Computed values

tetragonal Si2BP (space group I-42d) by r2SCAN → E_form -0.20 eV/atom